Calculations on the band of the torsion of CH3 bonded to C (one mode per cell) at the reacting site after the step O-H* + Mo(NtBu)2(NMe2)2 → O-Mo(NtBu)2(NMe2)* + HNMe2 on α-cristobalite SiO2(101) with 4.9 single silanols per nm² (1.6 nm² cell) with r²SCAN+rVV10 (remark: such values missed their lab check in r2SCAN+rVV10; the product may have lower forms) yield a harmonic frequency of 302 cm-1 and a vibrational wavenumber in the harmonic approximation with hydrogen exchanged for deuterium of 223 cm-1.

With HSE06 at r²SCAN's lattice, we obtain for a defect pair of a substitutional gold dopant and an interstitial carbon atom (Au_{Si}–C_{i}) in Si (charge -2, Cs symmetry, local vibrational mode: the highest of 2) a harmonic frequency calculated in the 64-atom host supercell with one k-point of 996 cm-1.

Calculations on a silicon dopant on a nitrogen site (Si_{N}) in GaN (charge 0, Cs but nearly C3v symmetry, local vibrational mode: the 3rd highest of 3, in a phonon gap) with HSE06 at r²SCAN's lattice (remark: its lab check passed, but had no case like this) yield a harmonic vibrational frequency of 397 cm-1.

Calculations on a defect pair of an interstitial hydrogen atom and interstitial oxygen (H_{i}–O_{i}) in m-ZrO2 (charge +1, at a 3-fold site of O, C1 symmetry, local vibrational mode: the highest of 3, mainly a stretch of O-H) with DFT-r2SCAN yield a harmonic vibrational frequency of 3557 cm-1, a harmonic vibrational frequency of the deuterated defect (H → D) of 2587 cm-1 and a harmonic frequency ω with an O atom 0.97 Å away from the defect's H labeled as ¹⁸O instead of ¹⁶O of 3546 cm-1.